compound, space group, system, functional, result
CuHg2GaS4, I-42m, -, r2SCAN, highest zone-centre vibration of the computed cell 320.0 cm⁻¹
IBrCl2, Cm, -, rVV10, highest zone-centre vibration of the computed cell 275.3 cm⁻¹
Rh3P3I4Cl2, Cm, -, MACE-MPA-0+D3(BJ) (machine-learned potential), highest zone-centre vibration of the computed cell 442.2 cm⁻¹; energy of mixing from RhPCl2 and RhPI2 in the P3m1 structure 15.49 meV/atom
alpha-WO3, P4/ncc, biaxially strained by -2% in the (001) plane, HSE06, "highest zone-centre vibration of the computed cell 1112 cm⁻¹; energy relative to the unstrained cell 4.991 meV/atom; mean in-plane stress, positive in tension -3.273 GPa"
Na2ZrCl6, I4/m, -, r2SCAN, highest zone-centre vibration of the computed cell 336.5 cm⁻¹
wurtzite MgS, -, -, PBEsol, highest zone-centre vibration of the computed cell 346.9 cm⁻¹
Cs2ThBrCl4I, I4mm, -, MACE-MPA-0 (machine-learned potential), highest zone-centre vibration of the computed cell 268.2 cm⁻¹
ordered Ag3AuTe0.5Se1.5, R3, -, r2SCAN, highest zone-centre vibration of the computed cell 215.8 cm⁻¹; energy of mixing from Ag3AuSe2 and Ag3AuTe2 in the R32 structure 1.351 meV/atom
Ca5MgGe2O2, Imm2, -, MACE-MPA-0 (machine-learned potential), highest zone-centre vibration of the computed cell 340.9 cm⁻¹
Cs3Bi3SeS5, Cm, -, r2SCAN, highest zone-centre vibration of the computed cell 241.3 cm⁻¹; energy of mixing from CsBiSe2 and CsBiS2 in the R3m structure 1.715 meV/atom
ordered Ba0.5Sr0.5ZrO3, I-42m, -, r2SCAN, highest zone-centre vibration of the computed cell 795.0 cm⁻¹
Ti2Ga3B, Imm2, -, PET-OMat-S (machine-learned potential), highest zone-centre vibration of the computed cell 592.6 cm⁻¹